At the r2SCAN meta-GGA level, V$_{3}$B$_{4}$S (#187) shows a volumetric mass density of 5.25 g/cc, a formation energy with respect to competing phases of 86 meV/atom, a cohesive energy E$_{c}$ of 6.04 eV atom⁻¹ and a density of states at the Fermi level of 0.48 per eV per atom.